Computed values

A N substitutional in diamond-cubic Ge (at the measured lattice, charge 0, spin 1/2, about C3v symmetry, nucleus: Ge with 1 N at 2.10 Å and 3 Ge at 2.50 Å, 3.44 Å from the atom with the most spin) was studied in PBEsol on HSE06 geometries (remark: probably depends on the cell's size; sensitive to the k-mesh), where its site spin magnetisation (Voronoi-cell integration) equals 0.039 electrons.

gaseous Zr(OiPr)2 (name: diisopropoxozirconium) was studied in ωB97M-V//ωB97X-D3(BJ), where its proportion of Zr 5s character in the extra electron's orbital in the optimised anion structure equals 67 %, its proportion of Zr 4d character in the extra electron's orbital in the optimised anion structure equals 25 %, its excess-electron MO fraction outside the free atoms' occupied AO shells (optimized anion) equals 6 % and its √⟨r²⟩ of the excess-electron orbital at the anion's equilibrium structure equals 2.6 Å.

a free-standing (001) slab of polar orthorhombic (Pca21) Hf₀.₅Zr₀.₅O₂ with 6 cation layers (polar axis: c, cation order: alternating Hf/Zr planes, NH₃ uptake per face: 1 per 26 Å² cell, face labels: by as-cut polarization) was studied in r2SCAN+rVV10 (remark: not checked against measurements; the film left that phase as it relaxed, and what it became depends on the search), where its cation Bader charge averaged over cation layer 1 (layer 1 at the positive polar face) equals 2.58 e, its cation Bader charge averaged over cation layer 2 (layer 1 at the positive polar face) equals 2.65 e, its cation Bader charge averaged over cation layer 3 (layer 1 at the positive polar face) equals 2.66 e, its cation Bader charge averaged over cation layer 4 (layer 1 at the positive polar face) equals 2.66 e, its cation Bader charge averaged over cation layer 5 (layer 1 at the positive polar face) equals 2.65 e and its cation Bader charge averaged over cation layer 6 (layer 1 at the positive polar face) equals 2.58 e.

Within PBE0-D3(BJ)/SMD//B3LYP-D4, the aqueous-phase hydrolysis of the Ge-O linkage by H₃O⁺ in the GeCl(OH)₂-OGeH₃ cluster representing GeO₂ (3 additional explicit water molecules, 1 M etchant, associative mechanism) (remark: this method missed its lab check; the change with temperature is unreliable) is found to have a log10 of the pseudo-first-order Eyring rate constant per bond in s⁻¹ at 80 °C and 1 mol/L etchant of 3.5 and a log10 of the pseudo-first-order Eyring rate constant per bond in s⁻¹ at 160 °C and 1 mol/L etchant of 3.2.